formula  space group  case  method  remark  result
Hf₂SSe₄Te₃Zr₂  -  free-standing 2D crystal, +2% uniaxial strain along a shortest lattice vector  rSCAN  -  electron affinity (EA) 5.03 eV
Co₃Fe₅  C2/m  +2.4% biaxial strain in the (001) plane  MEAM (force field)  -  strain energy Es 12.96 meV/atom; mean in-plane stress (negative in compression) 7.223 GPa
Al₃As₂Sb  Imm2  -  PBE  without LO-TO splitting  maximum zone-center phonon frequency (no LO-TO splitting) 341 cm-1
wurtzite CdS  P6₃mc  -0.75% biaxial strain in the (0001) plane  Stillinger-Weber (force field)  -  strain energy Es 1.220 meV/atom; mean in-plane stress (negative in compression) -1.071 GPa